Compound	Symmetry	System	Theory	Remark	Result
H_O substitution in the TaN(001)/amorphous HfO2/TaN(001) sandwich	-	at interface 1, 1.7 Å away from the last atomic plane of the electrode, bonded to 3×Hf and 1×Ta, 8.0×10¹³ cm⁻²	LAK	one site in one model	Bader electrons gained by the electrode from the defect 0.51; Q_Bader(H) -0.69 e
bare W(110)	-	HfCl4 adsorbed on a full inhibitor layer of butylphosphonic acid (bound by BuPO3H2 → PC4H10O3* + ½ H2; 5.4 per nm²), less one molecule per cell,, 1.48 nm² cell, gas at 10 Pa	transition-state theory on r²SCAN+rVV10	not checked against measurements; the adsorbed precursor has a lower state, perhaps behind a barrier; the reference layer relaxed to a lower form; with estimated vibrations	log10 of the equilibrium fractional coverage of the molecular (non-dissociated) precursor state at 250 °C, ignoring its reactions -8.4
the gas-phase reaction Ru(iPr-fmd)2 → Ru(iPr-fmd) + iPr-fmd	-	iPr-fmd: N,N'-diisopropylformamidinato	PBE0-D3(BJ)	-	length of the Ru-N bond to the dissociating ligand before dissociation 2.078 Å; total Wiberg-Mayer bond index to the leaving ligand 0.97; Σq_Bader over the atoms of the leaving ligand, reactant state -0.49 e; electronic bond dissociation energy without fragment relaxation 467 kJ/mol
diamond cubic elemental silicon	Fd-3m	hydrogen–platinum defect pair (H_{i}–Pt_{Si}), charge +1, Cs symmetry, local vibrational mode: the 2nd highest of 2, mainly a stretch of Si-H	DFT-r2SCAN	the structure may be metastable in r2SCAN; may depend on the cell's size and k-points	mode frequency (harmonic) 911 cm⁻¹; harmonic vibrational frequency of the deuterated defect (H → D) 663 cm⁻¹; harmonic vibrational frequency with silicon-30 substituted for silicon-28 at a site 1.77 Å from the defect's hydrogen atom 909 cm⁻¹
intermetallic Mg2Tl	P-62m	crystal structure from r2SCAN	HSE06 + Boltzmann transport with a constant mean free path	not checked against measurements	orbital contribution to the transverse MR ratio (3-axis avg., B·λ = 100 T·nm) 2.7 %; orbital contribution to the transverse MR ratio (3-axis avg., B·λ = 1000 T·nm) 56 %; longitudinal orbital magnetoresistance Δρ/ρ at Bℓ = 100 T nm, averaged over three axes 0.82 %; longitudinal orbital magnetoresistance Δρ/ρ at Bℓ = 1000 T nm, averaged over three axes 13 %
the aqueous equilibrium [MnF2(H2O)4] ⇌ [MnF2(OH)(H2O)3]⁻ + H⁺	-	-	PBE0-D3(BJ)/SMD//B3LYP-D4 with 12 explicit outer waters	the same calculation in ωB97M-V/SMD missed its lab check; the method's mean absolute error on like measurements is 2.2 log units	−log K_a at 25 °C 9.5
gaseous In(dmp)⁺	-	doublet, cation of: (3-dimethylaminopropyl)indium	ωB97X-D3(BJ)	-	zero-point vibrational energy 4.580 eV
germanium vacancy close to the interface between SiO2 and Si0.75Ge0.25(001) strained to the Si lattice constant	-	7.7 Å from interface 1 on the Si0.75Ge0.25 side, at a site with 1 Ge and 3 Si nearest neighbours	DFT-HSE06	one site in one model; not converged with the cell's size; this method missed its lab check	effective U for charge state 0 0.35 eV; effective U for charge state -1 0.31 eV
reaction C5H6* → C5H5* + H* on the Rh(111) surface	-	-	optB88-vdW//rev-vdW-DF2	the same calculation in rev-vdW-DF2 missed its lab check	forward barrier E_a,fwd, referenced to the adsorbed reactant 0.38 eV; E_TS − E(gas-phase reactant) -1.81 eV
polar o-phase HfO2 with Zr replacing 25% of the cations plane by plane, in adjacent cation planes normal to its a axis	-	relaxed lattice, Hf24Zr8O64 simulation cell	DFT (LDA)	not checked against measurements	mean optical dielectric constant 5.25
single oxygen vacancy with an added NH unit near the amorphous Al2O3/amorphous In3GaZn2O8 heterointerface	-	distance from interface 1 into the amorphous In3GaZn2O8: 0.4 Å	DFT-HSE06	one site in one model	total spin magnetisation in charge state +2 0.00 Bohr magnetons
a-InGaZnO4 model prepared by cooling at 270 K/ps	-	O atom (bonded to 2 In, 1 Ga and 1 Zn at 1.94 to 2.24 Å), defect-free, melt-quenched sample 3	DFT-r2SCAN	such values missed their lab check; a learned potential made the glass	¹⁷O QCC (C_Q) -1.57 MHz; η_Q 0.88
aqueous-phase [Pt(NO3)(H2O)3]+	-	square planar, singlet, ligand bound by 1 O; ligand, in any protonation state: nitrate	ωB97M-V/SMD//B3LYP-D4 with no outer waters	-	highest occupied molecular orbital (HOMO) energy -10.175 eV; lowest unoccupied molecular orbital (LUMO) energy (state may be diffuse) 0.179 eV; continuum solvation energy -387.1 kJ/mol; magnitude of the dipole moment with the center of mass as origin 16.91 D
TiN (100), bare	-	reaction Hf(NEtMe)4 → C12H31HfN4* + H* (by C-H scission, on the surface's metal atoms; Hf(NEtMe)4 = tetrakis(ethylmethylamido)hafnium), A = 1.16 nm² per cell	r²SCAN+rVV10	crowded by its periodic images	C–H separation at the saddle point for the bond that breaks 1.56 Å; lower limit on the imaginary-mode wavenumber at the TS 1069 cm⁻¹; ΔE_ZPE of the transition state with respect to the isolated reactants -0.07 eV
single Na atom on free-standing monolayer 1H-WSe2 with a V_WSe6 vacancy complex (one W and its six Se neighbours missing)	-	-	rev-vdW-DF2 on r²SCAN+rVV10 geometries	the same calculation in r2SCAN+rVV10 missed its lab check; the empty opening is metastable	depth of the deepest binding site below the free-atom energy (positive if bound) 2.95 eV; saddle-point energy for passing through, measured from the free-atom limit -2.70 eV; lowest-energy-site energy with respect to an adatom on the pristine monolayer -2.43 eV; E_TS for penetration vs. adatom on the pristine sheet -2.18 eV
intermetallic Y3Ir	Pnma	crystal structure from r2SCAN, cell edges c, a, b in order of increasing length	PBEsol + Boltzmann transport with a constant relaxation time	the same calculation in r2SCAN missed its lab check on Hall coefficients for a constant mean free path; a component's sign depends on the scattering that is assumed	low-field Hall coefficient R_0 for H ∥ a at T = 295 K 20.9 ×10⁻¹⁰ m³/C; initial slope dρ_H/dB of the ordinary Hall resistivity for B ∥ b at 295 K (negative if electron-like) 2.09 ×10⁻¹⁰ m³/C; ordinary Hall resistivity per unit field ρ_H/B at 295 K for weak B along c (negative for electron-like conduction) 13.0 ×10⁻¹⁰ m³/C; ordinary R_H at 295 K (low-field limit, directional average, negative if electron-like) 12.0 ×10⁻¹⁰ m³/C